Simulation summary

With PBEsol, we obtain for interstitial O at the 104° (2 -3 5)/(-1 0 -1) asymmetric grain boundary in MnP-type NiSi (number 2 of 156 candidate sites, most stable first, ranked by a machine-learned force field, solute areal density 0.79 nm⁻²) (remark: not checked against measurements; may depend on the cell's size) a segregation energy ΔE_seg from the energetically preferred site in bulk NiSi (negative = attractive) of -2.63 eV. With optB88-vdW//r2SCAN+rVV10, we obtain for the reaction Zr(NMe2)4 → Zr(NMe2)3* + NMe2* (Zr(NMe2)4 = tetrakis(dimethylamido)zirconium) at a full inhibitor layer of bis(dimethylamino)dimethylsilane (bound by SiMe2(NMe2)2 + H* → SiC4H12N* + C2H7N; 2.3 per nm²) on hydroxylated monoclinic ZrO2 (-111) surface with a bridging OH density of 4.5 nm⁻² (in-plane cell area 1.33 nm²) (remark: not checked against measurements; from a constrained structure, not a true saddle; the reference layer relaxed to a lower form) a TS energy relative to separated reactants of 4.77 eV, an activation energy from the adsorbed state of 5.59 eV and an E_TS(inhibited) − E_TS(uninhibited), each at its best site of 6.21 eV. With scalar-relativistic r2SCAN, we obtain for a free pair of neutral beryllium and iodine atoms (lowest-lying state found, taken as positive with the positive pole at I) (remark: the basis may hold a barely bound electron too tightly) a permanent dipole moment (PDM) at R = 0.3 Å of -3.02 D. Calculations on COH* dissociation to CO* + H* on the CoSi(100) surface exposing both Co and Si with rev-vdW-DF2 (remark: not checked against measurements) yield a reaction energy E_rxn, non-interacting separate adsorbates of -1.71 eV. With rev-vdW-DF2, we obtain for a 5-layer stack of WSe2 in AbA BcB CaC AcA CaC stacking (stacking notation starts at the bottom, capitals mark anions) (remark: not checked against measurements) an out-of-plane distance between the interfacial atomic planes of layers 1 and 2 from the bottom of 3.185 Å, an out-of-plane distance between the interfacial atomic planes of layers 2 and 3 from the bottom of 3.185 Å, an out-of-plane distance between the interfacial atomic planes of layers 3 and 4 from the bottom of 3.178 Å and an out-of-plane distance between the interfacial atomic planes of layers 4 and 5 from the bottom of 3.178 Å. Calculations on an O atom (bonded to 2 In and 1 Ga at 1.81 to 2.29 Å) in InGaZnO4 in the amorphous state (quenched structure 3, no defects) with HSE06 on r2SCAN geometries (remark: such values missed their lab check; a learned potential made the glass) yield a ¹⁷O C_Q of 4.48 MHz. Calculations on wurtzite GaN with Sc on 41.7% of the cation sites ((0001) film at -1% biaxial strain, one quasi-random Ga28Sc20N48 cell) with r2SCAN (remark: not checked against measurements) yield an a lattice parameter of 3.304 Å and a unit-cell dimension along the c axis of 5.264 Å. Calculations on Ge–O bond cleavage in Ge(OH)2F-OSiH3 (a cluster model of SiGe oxide) by HF and H3O⁺ in aqueous solution (with 3 extra water molecules treated explicitly, 1 mol L⁻¹ preassembled etchant, via an associative pathway) with r2SCAN-D4/SMD//B3LYP-D4 (remark: this method missed its lab check; the change with temperature is unreliable) yield a log10(k_Eyring/s⁻¹) per bond at 80 °C with 1 mol/L pre-associated etchant of 6.4. Calculations on the reaction Si-N + HF → Si-F + H-N of one molecule with one Si-N bond in silicon-rich hydrogenated amorphous silicon nitride (SiN:H) with 13% H (modelled as Si52N56H16) (at one 1.75 Å bond picked for a low transition state, with the attacked Si bonded to 3 N and 1 Si, and the leaving N to 3 Si at angles of 113° and 116° to the bond, at the transition state) with r2SCAN+rVV10 (remark: the glass is a bond-switching model; the attacked bond doesn't fully break) yield a r(Si_attacked–N_leaving) of 1.82 Å, a separation between the Si under attack and the incoming molecule's F of 2.56 Å, a separation of the migrating hydrogen from the molecule-derived fluorine of 1.22 Å and a distance d(N–H) between the leaving and transferred atoms of 1.22 Å. With PBEsol, we obtain for the Nb adatom on Si-terminated C40 NbSi2(10-11) (ideal cut) (remark: the same calculation in r2SCAN missed its lab check on pure metals' adatoms; its lowest form is Nb on Si's site plus Si adatom; a lower path may exist; may depend on the cell's size; may not be converged with the cell's size; uses lower magnetic states in which it wasn't relaxed; another, rearranged cut of this plane is lower; this ideal face wouldn't be stable in equilibrium) a transition-state energy above the lowest-lying metastable state on the migration path across [010] of 2.02 eV and an E‡ for migration at right angles to [010], relative to the unreconstructed defect configuration of 1.68 eV. Calculations on the surface reaction SiCl2_ads → SiCl_ads + Cl_ads on single-crystal Rh(111) with RPBE//rev-vdW-DF2 (remark: not checked against measurements) yield a reaction energy E_rxn, non-interacting separate adsorbates of -0.44 eV. With PBE0-D3(BJ) on r2SCAN+rVV10 geometries, we obtain for the reaction Si-O + H2O → Si-OH + H-O of one molecule with one Si-O bond in organosilicate glass (SiCOH) with one methyl group to each Si (modelled as Si22C22O33H66) (at one 1.63 Å bond picked as typical, with the attacked Si bonded to 3 O and 1 C, and the leaving O to 2 Si at an angle of 148° to the bond) (remark: the same calculation in r2SCAN+rVV10 missed its lab check on reaction energies; the glass is a bond-switching model) an energy of reaction from the separated gas molecule and glass, negative when energetically favored of 0.12 eV. With r2SCAN+rVV10, we obtain for free-standing monolayer 1T-PtSe2 with one Pt vacancy (in a periodic sheet of 47 atoms) a highest filled level relative to the vacuum (upper face) of -5.44 eV and a lowest empty level relative to the vacuum (upper face) of -4.60 eV. Calculations on a surface Hf atom (bonded to 6 O, and to N of the adsorbate; 1.5 Å below the adsorbate-free surface's top heavy atom) beside intact adsorbed SiMe3(NHSiMe3) on hydroxylated m-HfO2(-111) with terminal and bridging OH coverages of 2.3 and 2.3 nm⁻² (coverage = 0.76/nm2) with HSE06 ΔSCF on r2SCAN+rVV10 geometries (remark: its lab check passed, but had no case like this; less sure for a transition metal in a compound) yield a binding energy offset of the hafnium 4f7/2 photoemission peak from the substrate's own peak of 0.15 eV. Calculations on TiCl4 adsorbed on bare InAs(110) (coverage 0.64 per nm², intact) with r2SCAN+rVV10 yield a deformation energy of the surface of 0.66 eV, a molecular deformation energy on adsorption of 2.83 eV, an adsorbate-surface interaction energy E_int at the adsorbed geometry of -4.53 eV, a ΔE_c,nl on adsorption (nonlocal dispersion term) of -0.44 eV, a change in zero-point energy upon adsorption of 0.00 eV and a highest-frequency harmonic mode of the adsorbate of 409 cm⁻¹. Calculations on gaseous SnH2(OH)2 (name: dihydridodihydroxotin) with ωB97X-D3(BJ) yield an energy of zero-point vibrations of 1.102 eV, an ω_min (harmonic) of 169 cm⁻¹ and a harmonic wavenumber of the highest-frequency mode of 3902 cm⁻¹.